formula & space group & functional & magnetization M [μB/atom] \\
\hline
WIn$_2$O$_6$ & No. 150 & DFT-r2SCAN & 0.00 \\
C6H4B2O4 & Pbca & r2SCAN+rVV10 & 0.00 \\